Calculated properties

[r2SCAN] α-Al2O3 [R-3c], substitutional S impurity at the O site: distance from the S atom to its nearest neighbour, O (charge +4) = 1.61 Å, displacement of the S atom from the lattice site (charge +4) = 1.26 Å, distance from the S atom to its nearest neighbour, O (charge +2) = 1.74 Å, displacement of the S atom from the lattice site (charge +2) = 0.41 Å
[DD-RSH-CAM] t-HfO2, substitutional S impurity at the O site (remark: this charge state isn't settled): distance from the S atom to its nearest neighbour, O (charge +4) = 1.57 Å, displacement of the S atom from the lattice site (charge +4) = 1.20 Å, distance from the S atom to its nearest neighbour, O (charge +2) = 1.64 Å, displacement of the S atom from the lattice site (charge +2) = 0.12 Å, distance from the S atom to its nearest neighbour, Hf (charge 0) = 2.41 Å, displacement of the S atom from the lattice site (charge 0) = 0.27 Å